Calculated properties

| Compound | Symmetry | Case | Functional | Remark | Ionization potential [eV] |
|---|---|---|---|---|---|
| Cd4FeOSe4 | I-4 | (100) surface, 18.1 Å film | DFT-HSE06 | - | 6.12 |
| AlOCl | Pca21, no. 29 | free-standing 2D crystal, thickness of 2 layers | rMS-RPBEl | - | 8.16 |
| Pb2SeTe | Pmmn, no. 59 | (100) surface, d_slab = 8.8 Å | DFT-HSE06 | - | 4.89 |
| W2Mo3S2Se8 | - | free-standing 2D crystal | HISS | - | 5.88 |
| Cd4HgS4Se | Imm2, no. 44 | (100) surface, d_slab = 8.3 Å | DFT-r2SCAN | - | 6.00 |
| In3PSb2 | Cm | (010) surface, 20.1 Å film | WC | - | 4.45 |
| CdHg2Zn2Se5 | Imm2, no. 44 | (100) surface, d_slab = 6.2 Å | DFT-HSE06 | - | 5.72 |
| SrS2O6 | R3, no. 146 | free-standing 2D crystal, thickness of 3 layers | DFT-r2SCAN | - | 8.33 |
| FrPbSb | C2/m | (110) surface, 8.6 Å film | SG4 | - | 3.35 |
| Rb2HOCl | P21/m, no. 11 | (100) surface, d_slab = 12.5 Å | DFT-r2SCAN | - | 4.35 |
| SrAgBi | P4/nmm, no. 129 | (001) surface, d_slab = 7.5 Å | r²SCAN+D3(BJ) | - | 2.38 |
| Pb3S2Se | C2/c, no. 15 | (010) surface, d_slab = 12.7 Å | DFT-PBEsol | - | 4.64 |
| Ga6Se5S | Cm, no. 8 | free-standing 2D crystal, 1L | HISS | doubtful | 6.73 |
| Li2CaI4 | C2/m | (110) surface, 13.0 Å film | DFT-r2SCAN | - | 6.76 |
| Mg2CdZn2S5 | I-4m2, no. 119 | (100) surface, d_slab = 7.8 Å | r²SCAN+D3(BJ)-ATM | - | 6.32 |
| In2AlPAs2 | I-4m2 | (100) surface, 4.2 Å film | DFT-PBEsol | - | 5.29 |